DFT results

O-covered Pt(111) at a coverage of 11.2 O atoms/nm², starting from the clean surface, A = 0.80 nm² per surface cell by r²SCAN+rVV10 (remark: a rebuilt layer, which a real surface needn't reach; from a provisional projection; r2SCAN+rVV10's magnetism here may be an artefact) -> mean ICOHP of the intact back bonds to Pt before the modification (lifted surface Pt bonded to 4 O of the added atoms) -1.17 eV, mean ICOHP of the intact back bonds to Pt after the modification (lifted surface Pt bonded to 4 O of the added atoms) -0.12 eV